Formula  Symmetry  Case  Functional  Remark  Result
CoFe  #221  (110)[1-11] shear loading, all other σ_ij = 0  DFT-PBEsol  -  magnetic moment (per 2-atom cell, at 16.2% shear strain) 4.32 μB; magnetic moment (per 2-atom cell, at 17.5% shear strain) 4.3 μB; magnetic moment (per 2-atom cell, at 19.2% shear strain) 4.27 μB; magnetic moment (per 2-atom cell, at 21% shear strain) 4.23 μB
Si2CN4  #41  Ce substitutional on C  DFT-HSE06  this charge state isn't settled  distance from the Ce atom to its nearest neighbour, N (charge 0) 1.92 Å; displacement of the Ce atom from the lattice site (charge 0) 1.56 Å; distance from the Ce atom to its nearest neighbour, N (charge -1) 2.04 Å; displacement of the Ce atom from the lattice site (charge -1) 1.76 Å; distance from the Ce atom to its nearest neighbour, N (charge -2) 2.08 Å; displacement of the Ce atom from the lattice site (charge -2) 1.83 Å